First-principles data

Q: What does DFT (r2SCAN) give for orthorhombic manganese metagermanate (MnGeO3) (Pnma)?
A: The bulk elastic modulus is 221 GPa.

Q: What does DFT (r2SCAN) give for cubic PtAsP (P213)?
A: The bulk elastic modulus is 171 GPa.

Task: estimate the DFT (r2SCAN) result for Co8GeSi2 (Immm).
Answer: bulk elastic modulus 191 GPa

Task: estimate the r2SCAN+rVV10 result for orthorhombic CaCd2O3 (Imm2).
Answer: bulk elastic modulus 98 GPa

Task: estimate the DFT (r2SCAN) result for hieratite (potassium hexafluorosilicate).
Answer: bulk elastic modulus 25 GPa

Q: What does DFT (r2SCAN) give for orthorhombic Sc5Si2Te2 (Cmce) (without spin polarization)?
A: The bulk elastic modulus is 76 GPa.

Task: estimate the r2SCAN+U result for triclinic silver dimolybdate.
Answer: bulk elastic modulus 62 GPa

Q: What does DFT (r2SCAN) give for trigonal Y3ZnIn2 (P-3m1)?
A: The bulk elastic modulus is 64 GPa.

Q: What does DFT (r2SCAN) give for tetragonal ScFe2Si2 (I4/mmm)?
A: The bulk elastic modulus is 133 GPa.

Task: estimate the DFT (r2SCAN) result for trigonal Ba3Si6O9N4 (P3).
Answer: bulk elastic modulus 93 GPa

Task: estimate the DFT (r2SCAN) result for orthorhombic Hf3Zr2Ni2 (Cmmm).
Answer: bulk elastic modulus 117 GPa

Task: estimate the DFT (r2SCAN) result for hexagonal YRh3B2 (P6/mmm).
Answer: bulk elastic modulus 225 GPa

Task: estimate the DFT (r2SCAN) result for cubic ScZr3N4 (Pm-3m).
Answer: bulk elastic modulus 254 GPa

Q: What does DFT (r2SCAN) give for Mg7Al22O40 (Cm)?
A: The bulk elastic modulus is 203 GPa.

Q: What does DFT (r2SCAN) give for monoclinic LiSc2O3 (C2/m)?
A: The bulk elastic modulus is 151 GPa.

Task: estimate the r2SCAN+U result for monoclinic Na4ZnO3 (Cc) (without spin polarization).
Answer: bulk elastic modulus 52 GPa

Task: estimate the DFT (r2SCAN) result for cubic K2CdZnF6 (Fm-3m).
Answer: bulk elastic modulus 75 GPa

Q: What does r2SCAN+rVV10 give for orthorhombic Ac3SiTe2 (Fddd)?
A: The bulk elastic modulus is 54 GPa.

Task: estimate the r2SCAN+rVV10 result for orthorhombic CsNa3P4O12·4H2O (Imm2).
Answer: bulk elastic modulus 34 GPa

Q: What does DFT (r2SCAN) give for orthorhombic cobalt ditelluride (Pnnm)?
A: The bulk elastic modulus is 75 GPa.

Q: What does DFT (r2SCAN) give for epsilon-Fe5Al8?
A: The bulk elastic modulus is 133 GPa.

Task: estimate the DFT (r2SCAN) result for tetragonal Mn3Co4Al (I4/mmm).
Answer: bulk elastic modulus 202 GPa

Task: estimate the DFT (r2SCAN) result for LiPr4Sn8 (Pmm2).
Answer: bulk elastic modulus 57 GPa

Q: What does DFT (r2SCAN) give for Ga4SbAs3 (P-43m)?
A: The bulk elastic modulus is 66 GPa.

Task: estimate the r2SCAN+U result for Fe2P2O7 (P21/c).
Answer: bulk elastic modulus 104 GPa

Q: What does DFT (r2SCAN) give for monoclinic MgZr2O5 (C2/c)?
A: The bulk elastic modulus is 157 GPa.

Q: What does DFT (r2SCAN) give for orthorhombic Mn2Fe3Ga3 (Pmmm)?
A: The bulk elastic modulus is 114 GPa.

Task: estimate the DFT (r2SCAN) result for rhombohedral aluminum carbide.
Answer: bulk elastic modulus 171 GPa
Measurements on Al4C3 (R-3m) find a bulk modulus of 233 GPa.

Q: What does DFT (r2SCAN) give for orthorhombic Zn2CrN3 (Cmc21)?
A: The bulk elastic modulus is 172 GPa.

Task: estimate the r2SCAN+U result for tetragonal FeTiTaO6 (P42nm).
Answer: bulk elastic modulus 227 GPa

Q: What does DFT (r2SCAN) give for tetragonal Ni5GaP (P4/mmm)?
A: The bulk elastic modulus is 207 GPa.

Task: estimate the r2SCAN+rVV10 result for trigonal AlSiO3 (P-31m).
Answer: bulk elastic modulus 170 GPa